## Sc₂Cu₂Zn₃ [C2/m, monoclinic], (100)-oriented surface, 4.2 Å film
HSE12s results
electronic density of states near the Fermi level (within about 0.2 eV): 0.586 states/eV per atom

## Co₂ZnSn₄ [R3̄m, rhombohedral], (101̄1)-oriented surface, 10.8 Å film
rev-vdW-DF2 results
electronic density of states near the Fermi level (within about 0.2 eV): 0.721 states/eV per atom

## Ti₂In [P6₃/mmc, hexagonal], (112̄0)-oriented surface, 4.7 Å film
PBEsol results
electronic density of states near the Fermi level (within about 0.2 eV): 2.277 states/eV per atom

## Y₂IrSi₂ [P4/mbm, tetragonal], (100)-oriented surface, 9.7 Å film
PBEsol results
electronic density of states near the Fermi level (within about 0.2 eV): 0.662 states/eV per atom

## YMn₄Si₂ [Cmmm, orthorhombic], (100)-oriented surface, 9.6 Å film
optB88-vdW results
electronic density of states near the Fermi level (within about 0.2 eV): 0.929 states/eV per atom

## RuCoCu₂Al₆ [P3m1, trigonal], (112̄0)-oriented surface, 8.2 Å film
HSE06 results
electronic density of states near the Fermi level (within about 0.2 eV): 0.330 states/eV per atom

## PdNiCu₂ [R3̄m, rhombohedral], (101̄0)-oriented surface, 4.5 Å film
HISS results
electronic density of states near the Fermi level (within about 0.2 eV): 0.201 states/eV per atom
spin polarization near the Fermi level: -3.59 %
largest local spin magnetic moment μ_spin: 1.006 μB

## ZrMoS₂Te₂ [Cm, monoclinic], two-dimensional crystal, 1 layer
rVV10 results
electronic density of states near the Fermi level (within about 0.2 eV): 0.887 states/eV per atom